H2O adsorbed on Al/Cu-terminated η2-CuAl(001) (axes b < c < a) by r2SCAN+rVV10//rev-vdW-DF2 (remark: the same calculation in rev-vdW-DF2 missed its lab check) → E_ads (negative if bound) -0.89 eV
amorphous Ga-Zn oxide (Ga:Zn = 2:1), O atom (bonded to 3 Ga; 2.84 Å from the defect) at an O vacancy holding one H (charge -1; as H on metal; the missing O was bonded to 2 Ga and 1 Zn; nearest metals Zn at 1.8 Å, Ga at 1.8 Å, Ga at 2.4 Å, Ga at 3.0 Å and Ga at 3.2 Å) by r2SCAN meta-GGA (remark: such values missed their lab check; a learned potential made the glass; it may ionize in a larger cell; metals trap two of the electrons) → ¹⁷O quadrupolar coupling constant C_Q 5.72 MHz, electric-field-gradient (EFG) asymmetry η 0.83
the reaction Rh(hfac)(CO)2* → Rh(CO)2* + hfac* on Rh(100), hfac: hexafluoroacetylacetonate by harmonic transition-state theory on r2SCAN+rVV10//rev-vdW-DF2 (remark: the same calculation in rev-vdW-DF2 missed its lab check on barriers; the saddle has no imaginary mode on a rigid slab; the barrier may be too low, as DFT didn't follow the whole path) → lg(k_fwd/s⁻¹) at 200 °C 3.6, lg(k_fwd/s⁻¹) at 300 °C 5.3, lg(k_fwd/s⁻¹) at 400 °C 6.5, 300 °C reverse rate constant per site at unit coverages, log10(k/s⁻¹) 6.0, log₁₀ of the surface reaction probability per collision from the gas phase at 300 °C 0.0
H-saturated Si(110) (one H per surface Si) after addition of 1.6 H/nm², recoil ejection of SiH2 from the surface, entire SiH₂ fragment knocked perpendicularly away from the surface, initially held by 2 Si–Si bonds with its Si atom 1.30 Å lower than the highest atom, lateral cell area 1.25 nm², 0 K by r2SCAN molecular dynamics (remark: not checked against measurements) → kinetic energy left in the outward centre-of-mass motion of SiH₂ once free of the surface, estimated for a recoil of 6.839 eV 0.28 eV, kinetic energy left in the outward centre-of-mass motion of SiH₂ once free of the surface, estimated for a recoil of 7.703 eV 1.33 eV